Simulation summary

Crystal, Space group, Functional, Result
ScCuZn11, C2/m, DFT (r2SCAN), imaginary part of the dielectric constant due to interband transitions at 0.5 eV 84; imaginary part of the dielectric constant due to interband transitions at 0.75 eV 50; imaginary part of the dielectric constant due to interband transitions at 1 eV 43; imaginary part of the dielectric constant due to interband transitions at 1.25 eV 29; imaginary part of the dielectric constant due to interband transitions at 1.5 eV 23; imaginary part of the dielectric constant due to interband transitions at 2 eV 24
Ti4C2S, Cmcm, DFT (r2SCAN), imaginary part of the dielectric constant due to interband transitions at 0.5 eV 64; imaginary part of the dielectric constant due to interband transitions at 0.75 eV 54; imaginary part of the dielectric constant due to interband transitions at 1 eV 38; imaginary part of the dielectric constant due to interband transitions at 1.25 eV 28; imaginary part of the dielectric constant due to interband transitions at 1.5 eV 22; imaginary part of the dielectric constant due to interband transitions at 2 eV 17
Ti6AsN4, Cmcm, DFT (r2SCAN), imaginary part of the dielectric constant due to interband transitions at 0.5 eV 87; imaginary part of the dielectric constant due to interband transitions at 0.75 eV 66; imaginary part of the dielectric constant due to interband transitions at 1 eV 43; imaginary part of the dielectric constant due to interband transitions at 1.25 eV 34; imaginary part of the dielectric constant due to interband transitions at 1.5 eV 28; imaginary part of the dielectric constant due to interband transitions at 2 eV 20
LaNi2Zn2, I4/mmm, DFT (r2SCAN), imaginary part of the dielectric constant due to interband transitions at 0.5 eV 81; imaginary part of the dielectric constant due to interband transitions at 0.75 eV 57; imaginary part of the dielectric constant due to interband transitions at 1 eV 28; imaginary part of the dielectric constant due to interband transitions at 1.25 eV 23; imaginary part of the dielectric constant due to interband transitions at 1.5 eV 24; imaginary part of the dielectric constant due to interband transitions at 2 eV 21
TiNiRhPd, Pmmm, DFT (r2SCAN), imaginary part of the dielectric constant due to interband transitions at 3 eV 24; imaginary part of the dielectric constant due to interband transitions at 5 eV 6.4
Sc10C3Sb4, I4/mmm, DFT (r2SCAN), imaginary part of the dielectric constant due to interband transitions at 0.5 eV 45; imaginary part of the dielectric constant due to interband transitions at 0.75 eV 19; imaginary part of the dielectric constant due to interband transitions at 1 eV 26; imaginary part of the dielectric constant due to interband transitions at 1.25 eV 19; imaginary part of the dielectric constant due to interband transitions at 1.5 eV 12; imaginary part of the dielectric constant due to interband transitions at 2 eV 6.7
Cu6Au5Sb, Immm, DFT (r2SCAN), imaginary part of the dielectric constant due to interband transitions at 3 eV 8.5; imaginary part of the dielectric constant due to interband transitions at 5 eV 5.5
Ta4AuAlC2, P-6m2, DFT (r2SCAN), imaginary part of the dielectric constant due to interband transitions at 0.5 eV 31; imaginary part of the dielectric constant due to interband transitions at 0.75 eV 39; imaginary part of the dielectric constant due to interband transitions at 1 eV 49; imaginary part of the dielectric constant due to interband transitions at 1.25 eV 34; imaginary part of the dielectric constant due to interband transitions at 1.5 eV 25; imaginary part of the dielectric constant due to interband transitions at 2 eV 23
MgPtCuZn, F-43m, DFT (r2SCAN), imaginary part of the dielectric constant due to interband transitions at 3 eV 8.0; imaginary part of the dielectric constant due to interband transitions at 5 eV 4.5
HfCrZn4, F-43m, DFT (r2SCAN), imaginary part of the dielectric constant due to interband transitions at 0.5 eV 25; imaginary part of the dielectric constant due to interband transitions at 0.75 eV 34; imaginary part of the dielectric constant due to interband transitions at 1 eV 15; imaginary part of the dielectric constant due to interband transitions at 1.25 eV 20; imaginary part of the dielectric constant due to interband transitions at 1.5 eV 26; imaginary part of the dielectric constant due to interband transitions at 2 eV 29
Ti2Ni3Al, P4/mmm, DFT (r2SCAN), imaginary part of the dielectric constant due to interband transitions at 0.5 eV 87; imaginary part of the dielectric constant due to interband transitions at 0.75 eV 40; imaginary part of the dielectric constant due to interband transitions at 1 eV 25; imaginary part of the dielectric constant due to interband transitions at 1.25 eV 14; imaginary part of the dielectric constant due to interband transitions at 1.5 eV 10; imaginary part of the dielectric constant due to interband transitions at 2 eV 9.5
SrCa4Ir, Immm, DFT (r2SCAN), imaginary part of the dielectric constant due to interband transitions at 0.5 eV 73; imaginary part of the dielectric constant due to interband transitions at 0.75 eV 33; imaginary part of the dielectric constant due to interband transitions at 1 eV 18; imaginary part of the dielectric constant due to interband transitions at 1.25 eV 11; imaginary part of the dielectric constant due to interband transitions at 1.5 eV 9.0; imaginary part of the dielectric constant due to interband transitions at 2 eV 5.8
CrZnAl2, I-4m2, DFT (r2SCAN), imaginary part of the dielectric constant due to interband transitions at 0.5 eV 77; imaginary part of the dielectric constant due to interband transitions at 0.75 eV 46; imaginary part of the dielectric constant due to interband transitions at 1 eV 29; imaginary part of the dielectric constant due to interband transitions at 1.25 eV 20; imaginary part of the dielectric constant due to interband transitions at 1.5 eV 18; imaginary part of the dielectric constant due to interband transitions at 2 eV 22
Ir5ZnGa4, P4/mmm, DFT (r2SCAN), imaginary part of the dielectric constant due to interband transitions at 0.5 eV 30; imaginary part of the dielectric constant due to interband transitions at 0.75 eV 17; imaginary part of the dielectric constant due to interband transitions at 1 eV 22; imaginary part of the dielectric constant due to interband transitions at 1.25 eV 22; imaginary part of the dielectric constant due to interband transitions at 1.5 eV 20; imaginary part of the dielectric constant due to interband transitions at 2 eV 16
HfTaSb, I4/mmm, DFT (r2SCAN), imaginary part of the dielectric constant due to interband transitions at 0.5 eV 49; imaginary part of the dielectric constant due to interband transitions at 0.75 eV 27; imaginary part of the dielectric constant due to interband transitions at 1 eV 28; imaginary part of the dielectric constant due to interband transitions at 1.25 eV 28; imaginary part of the dielectric constant due to interband transitions at 1.5 eV 24; imaginary part of the dielectric constant due to interband transitions at 2 eV 19
HfTiInC, P6_3mc, DFT (r2SCAN), imaginary part of the dielectric constant due to interband transitions at 0.5 eV 22; imaginary part of the dielectric constant due to interband transitions at 0.75 eV 26; imaginary part of the dielectric constant due to interband transitions at 1 eV 29; imaginary part of the dielectric constant due to interband transitions at 1.25 eV 18; imaginary part of the dielectric constant due to interband transitions at 1.5 eV 21; imaginary part of the dielectric constant due to interband transitions at 2 eV 20